We ran r2SCAN-D4//PBE0-D3(BJ) on the gas-phase reaction SnPhCl3 → SnCl3 + Ph (remark: not checked against measurements) and found that its bond dissociation enthalpy (BDE) at 298 K is 285.6 kJ/mol.